DFT results

Au1 In1 La1 Pd1 (R3m), Cd replacing Au (CdAu), 1 out of 8 | r²SCAN | D(E) averaged from about 0.4 eV below to about 0.4 eV above EF 0.523 states/eV per atom
ordered Hf0.25Ti0.75In0.5Al0.5 (I4mm) | r2SCAN+rVV10+SOC | D(E) averaged from about 0.4 eV below to about 0.4 eV above EF 0.706 states/eV per atom | mixing energy relative to Ti2InAl and Hf2InAl in the P4/mmm structure 4.069 meV atom⁻¹
Ti2Rh6B (Fm-3m), (111) surface, 18.0 Å film | HISS | D(E) averaged from about 0.2 eV below to about 0.2 eV above EF 0.526 states/eV per atom
S1 Se3 Sn1 Ta1 (Pm), 2D form, N = 2 layers | r2SCAN+D3(BJ) | D(E) averaged from about 0.2 eV below to about 0.2 eV above EF 0.390 states/eV per atom
(001) Br4 Hg1 Tl2 surface (C2/m), slab thickness = 7.4 Å | r²SCAN | ionisation energy 6.00 eV
ordered In0.5Ga0.5As (R-3m), B replacing Ga (BGa), 1 out of 7 | PBEsol | substitutional energy 0.90 eV
(11-20) C2 S1 V4 Zn1 surface (P-6m2), slab thickness = 6.0 Å | r²SCAN | specific surface energy 2.35 J/m²
Au1 Bi1 In4 Ni6 (P-6m2), Sn replacing In (SnIn) (site 2 of 3), 1 out of 12 | BEEF-vdW | substitutional energy -0.14 eV
Rh3 Y7 (P6_3mc), Lu replacing Y (LuY) (site 1 of 3), 1 out of 28 | r2SCAN+SOC | D(E) averaged from about 0.4 eV below to about 0.4 eV above EF 1.009 states/eV per atom
Sr3LaAg2Zn2 (Cm) | HSE06 | D(E) averaged from about 0.4 eV below to about 0.4 eV above EF 0.721 states/eV per atom | mixing energy relative to Sr2AgZn and La2AgZn in the Amm2 structure 21.65 meV atom⁻¹
P1 S3 Sc8 Te3 (R-3m), neutral N interstitial (N_i), 30-atom host supercell, chemical potentials taken from the elemental phases | SevenNet-0 (machine-learned potential) | defect formation enthalpy ΔHf -2.14 eV
ordered Mg0.5Zn0.5S0.75Se0.25 (R3m), In replacing Zn (InZn) (next to 4 S), 1 out of 8 | HISS | theoretical HOMO-LUMO energy gap ΔEHL 0.000 eV